Calculated properties

Al₄ZrBaSiGe₃ (space group #6) was studied in GGA-PBE, where its mean distance from Ge to its 4 nearest neighbours equals 2.585 Å and its mean distance from Si to its 4 nearest neighbours equals 2.544 Å.

SnMoS4 (space group P-6m2) (under +2.4% of biaxial strain in the (0001) plane) was studied in rev-vdW-DF2, where its lattice constant a equals 3.467 Å and its lattice constant c equals 11.95 Å.

ReWO₆ (space group #123) was studied in AM05, where its density of states within about 0.4 eV of the Fermi level equals 0.169 states/eV per atom.

Ba2SnPbO6 (space group Fm-3m) was studied in r2SCAN meta-GGA (remark: doubtful: it includes the strain energy of another functional's geometry), where its energy of mixing from BaSnO3 and BaPbO3 in the Pm-3m structure equals 1.189 meV/atom.

Within GGA-PBEsol, Sn substituting for Ge in ThRu2Ge2 (space group I4/mmm) (1 in 10) is found to have a substitution energy of 1.1 eV.

Within DFT-LDA, a substitutional Cd impurity at the Ca site in NiCaH₃ (space group #166) (1 in every 7 substituted) (remark: doubtful: it includes the strain energy of another functional's geometry) is found to have a substitution energy of 2.8 eV.

A substitutional Ag impurity at the Pt site in L12 Ni₃Pt (1 in every 8 substituted) was studied in PET-OMat-S (machine-learned potential), where its substitution energy equals 1.1 eV.

Within SevenNet-l3i5 (machine-learned potential), a (010)-oriented ordered Hf₀.₅Zr₀.₅N surface (space group #12) (slab thickness = 7.9 Å) is found to have a surface energy of 2.0 J/m².

Within r2SCAN meta-GGA, In₃PAsSb (space group #44) (remark: doubtful: it includes the strain energy of another functional's geometry) is found to have an energy of formation of -0.3 eV per atom.

Neutral S on the Pb site in SnPbS₂ (space group #38) (24-atom cell, chemical potentials of the pure elements) was studied in DFT-LDA (remark: doubtful: it includes the strain energy of another functional's geometry), where its defect formation energy equals 2.4 eV.

Within GGA-PBE, TiTaSi4 (space group F222) is found to have an energy of formation of -0.5 eV per atom.

Within PBE+D3(BJ), Br substituting for Se (site 3 of 3) in InGa3TeSe3 (space group P3m1) (1 in 12) is found to have a lattice constant a of 3.950 Å, a lattice constant c of 16.15 Å, a mean distance from the doped site to its 3 nearest neighbours of 2.740 Å and a change in volume per atom of 1.177 %.

Ni₈Hf₂AsP₃ (space group #38) was studied in r2SCAN meta-GGA, where its density of states within about 0.4 eV of the Fermi level equals 0.654 states/eV per atom and its energy of mixing from HfNi4As2 and HfNi4P2 in the P42/mnm structure equals 1.996 meV/atom.

Al₂TaZr₃C₂ (space group #156) was studied in GGA-PBEsol, where its density of states within about 0.4 eV of the Fermi level equals 0.376 states/eV per atom.

Within r2SCAN meta-GGA, a neutral vacant Zn site (site 1 of 3) in ordered Mg₀.₂₅Zn₀.₇₅S (space group #156) (32 atoms per supercell) (remark: doubtful: the moment doesn't fit the electron count, so bands are partly filled on this k-mesh) is found to have a net spin moment of the cell of 1.799 μB and a largest spin moment on one atom of 0.254 μB.

Within HSE06 hybrid DFT, a sheet of SnSSe (space group P3m1) (2 layers) (remark: doubtful) is found to have an ionization potential of 6.9 eV.